Q: What does r²SCAN+D3(BJ) give for TiPt₂S₃Se₃ in P3m1, #156 (on the lattice of HfPt2S3Se3)?
A: The mean distance to the closest neighbouring atom is 2.474 angstrom and the ⟨d⟩ from the Ti site to its 6 NNs is 2.571 angstrom.

Task: estimate the r2SCAN result for RhPd5 in P4/mmm (-3% biaxial strain in the (100) plane, other dimensions held).
Answer: mean distance to the closest neighbouring atom 2.661 angstrom, shortest Pd–neighbor distance in the first coordination shell 2.650 angstrom and maximum distance from Pd to its first-shell neighbors 2.754 angstrom

Task: estimate the r2SCAN result for MnNi5 in Cmmm (+3.38% shear strain between [100] and [010]).
Answer: mean distance to the closest neighbouring atom 2.435 angstrom, shortest Mn–neighbor distance in the first coordination shell 2.460 angstrom and maximum distance from Mn to its first-shell neighbors 2.545 angstrom

Q: What does r2SCAN give for MnCo₃Ga₄ in P4/mmm, #123 (+3% uniaxial strain along [001], other dimensions held)?
A: The mean distance to the closest neighbouring atom is 2.510 angstrom, the shortest Ga–neighbor distance in the first coordination shell is 2.478 angstrom and the maximum distance from Ga to its first-shell neighbors is 2.887 angstrom.

Q: What does r2SCAN give for RuPt2Li in P4/mmm (on the lattice of RuPt2Au)?
A: The mean distance to the closest neighbouring atom is 2.723 angstrom and the ⟨d⟩ from the Li site to its 12 NNs is 2.859 angstrom.

Task: estimate the r2SCAN result for FrNa₂AsSe₄ in I-42m, #121 (on the lattice of FrNa2AsS4).
Answer: mean distance to the closest neighbouring atom 2.572 angstrom and mean distance between the Se site and its first-shell neighbors 2.298 angstrom

Q: What does r2SCAN give for RbLaO₂ in P6₃/mmc, #194 (on the lattice of KLaO2)?
A: The mean distance to the closest neighbouring atom is 2.557 angstrom and the ⟨d⟩ from the Rb site to its 6 NNs is 2.905 angstrom.

Task: estimate the r2SCAN result for ordered In₀.₂₅Ga₀.₂₅Al₀.₅N in R3m, #160 (-3.6% biaxial strain in the (0001) plane, other dimensions held).
Answer: mean distance to the closest neighbouring atom 1.890 angstrom, shortest Ga–neighbor distance in the first coordination shell 1.886 angstrom and maximum distance from Ga to its first-shell neighbors 1.919 angstrom